First-principles data

At the r2SCAN meta-GGA level, a (102) slab of Ba<sub>2</sub>Si<sub>3</sub>O<sub>8</sub> (dibarium trisilicate) in P2<sub>1</sub>/c (top layer Ba, then O and O, from the bulk band edges) shows an electron affinity (EA) of -0.89 eV.
According to r2SCAN meta-GGA, a (11-20)-oriented ordered Hg<sub>0.5</sub>Cd<sub>0.5</sub>O surface in R-3m (top layer HgCdO<sub>2</sub>, then HgCdO<sub>2</sub>, from the bulk band edges) has an electron affinity (EA) of 4.44 eV.
According to r2SCAN meta-GGA, a (120)-oriented Gd2 O6 W1 surface in P2<sub>1</sub>2<sub>1</sub>2<sub>1</sub> (top layer half a layer of O, then half a layer of O and O, from the bulk band edges) has an electron affinity (EA) of 3.21 eV.
According to r2SCAN meta-GGA, a (001)-oriented orthorhombic lithium superoxide surface (top layer half a layer of LiO<sub>2</sub>, then LiO<sub>2</sub>, from the bulk band edges) has an electron affinity (EA) of 4.35 eV.
According to HSE06 hybrid DFT, the (001) surface of SrCu4S3 in Cmcm (ending in Cu over S, from the bulk band edges) has an electron affinity (EA) of 4.88 eV.
According to r2SCAN meta-GGA, the (010) surface of Sr4PtZr3O12 in P-1 (ending in O over O and SrO, from the bulk band edges) has an electron affinity (EA) of 3.58 eV.
According to r2SCAN meta-GGA, the (10-10) surface of Sr3Ga3SbSi2O14 in P321 (ending in O over Sr, from the bulk band edges) has an electron affinity (EA) of 3.06 eV.
At the r2SCAN meta-GGA level, a (110)-oriented O7 Sn2 Zn3 surface in Cmc2<sub>1</sub> (top layer O, then Zn, from the bulk band edges) shows an electron affinity (EA) of 5.72 eV.
At the r2SCAN+rVV10 level, the (100) surface of Ag2SiTe3 in P21/c (ending in AgTe over Ag, from the bulk band edges) shows an electron affinity (EA) of 4.33 eV.
At the r2SCAN meta-GGA level, the (110) surface of Rb3TiF7 in P4/mbm (ending in half a plane of Rb2F2 over Rb, from the bulk band edges) shows an electron affinity (EA) of 2.44 eV.
According to HSE06 hybrid DFT, a (100)-oriented Ba2 Ga2 O7 Si1 surface in P2<sub>1</sub> (top layer half a layer of Ba, then O, from the bulk band edges) has an electron affinity (EA) of -1.51 eV.
According to r2SCAN meta-GGA, a (010)-oriented Cu1 O11 V4 surface in Cm (top layer Cu1 O11 V4, then Cu1 O11 V4, from the bulk band edges) has an electron affinity (EA) of 6.70 eV.
According to HSE06 hybrid DFT, the (170) surface of ZrS3 in Cmcm (ending in S over S, S, Zr, S and Zr, from the bulk band edges) has an electron affinity (EA) of 4.59 eV.
At the r2SCAN+U level, a (10-14)-oriented Ni1 O8 Se2 Sr1 surface in R-3 (top layer O, then O and O, from the bulk band edges) shows an electron affinity (EA) of 4.14 eV.
At the r2SCAN meta-GGA level, the (20-1) surface of La2AgP2O in C2/m (ending in La over P, from the bulk band edges) shows an electron affinity (EA) of 3.61 eV.
At the HSE06 hybrid DFT level, the (010) surface of SrCa(CO3)2 in Pmc21 (ending in O over C, from the bulk band edges) shows an electron affinity (EA) of 1.17 eV.
According to HSE06 hybrid DFT, the (001) surface of Tl4Ta2S11 in P-1 (ending in S over Tl, from the bulk band edges) has an electron affinity (EA) of 3.25 eV.
At the r2SCAN meta-GGA level, a (100)-oriented O25 Ta9 V1 surface in I-4 (top layer half a layer of O, then TaO<sub>2</sub>, from the bulk band edges) shows an electron affinity (EA) of 4.65 eV.
At the r2SCAN meta-GGA level, a (100)-oriented pyrite-type GeN<sub>2</sub> surface (top layer N, then Ge, from the bulk band edges) shows an electron affinity (EA) of 2.67 eV.
At the HSE06 hybrid DFT level, a (010)-oriented Tl<sub>2</sub>Zn(SO<sub>4</sub>)<sub>2</sub>·6H<sub>2</sub>O surface in P2<sub>1</sub>/c (top layer O, then H, from the bulk band edges) shows an electron affinity (EA) of 1.35 eV.
At the HSE06 hybrid DFT level, a (110)-oriented Cu1 Ga1 Mg2 S4 surface in I-42m (top layer Mg<sub>2</sub>S<sub>2</sub>, then CuGaS<sub>2</sub>, from the bulk band edges) shows an electron affinity (EA) of 3.20 eV.
At the HSE06 hybrid DFT level, a (001)-oriented La1 O6 Y3 surface in C2 (top layer LaO<sub>2</sub>, then YO, from the bulk band edges) shows an electron affinity (EA) of 0.38 eV.
According to HSE06 hybrid DFT, a (120)-oriented Ga2 O4 Sn1 surface in Ama2 (top layer half a layer of O, then O and Ga, from the bulk band edges) has an electron affinity (EA) of 3.02 eV.
At the r2SCAN+U level, a (0001)-oriented F6 Mo1 Sr1 surface in R-3 (top layer 3 F, then Mo, from the bulk band edges) shows an electron affinity (EA) of 5.87 eV.
According to HSE06 hybrid DFT, a (001) slab of keutschite (AgCu<sub>2</sub>AsS<sub>4</sub>) (top layer half a layer of Cu, then 2 S, from the bulk band edges) has an electron affinity (EA) of 4.23 eV.
According to r2SCAN meta-GGA, a (011)-oriented La2 Mo1 N4 surface in P2<sub>1</sub>/c (top layer N, then N and LaN, from the bulk band edges) has an electron affinity (EA) of 1.86 eV.
According to r2SCAN meta-GGA, the (112) surface of Cu4TiSe4 in I-42m (ending in 4 Cu over 4 Se, from the bulk band edges) has an electron affinity (EA) of 3.85 eV.
According to r2SCAN meta-GGA, a (0001) slab of K<sub>2</sub>IrF<sub>6</sub> (potassium hexafluoroiridate(IV)) in P-3m1 (top layer K, then 3 F, from the bulk band edges) has an electron affinity (EA) of 4.96 eV.
At the HSE06 hybrid DFT level, a (10-11)-oriented Na1 Nd1 S2 surface in R-3m (top layer half a layer of Na, then S, from the bulk band edges) (remark: 4f levels left out) shows an electron affinity (EA) of 2.69 eV.
At the HSE06 hybrid DFT level, a (0001)-oriented Hg1 P2 surface in P6<sub>3</sub>/mmc (top layer P, then P, from the bulk band edges) shows an electron affinity (EA) of 4.49 eV.
At the HSE06 hybrid DFT level, the (110) surface of pyrite-type ZnSe2 in Pa-3 (ending in Se over Zn (out of Zn2Se2) and Se, from the bulk band edges) shows an electron affinity (EA) of 4.02 eV.
According to r2SCAN+U, a (110) slab of MnTiF<sub>6</sub> (manganese(II) hexafluorotitanate) in Fm-3m (top layer 2 F, then MnTiF<sub>2</sub>, from the bulk band edges) has an electron affinity (EA) of 4.81 eV.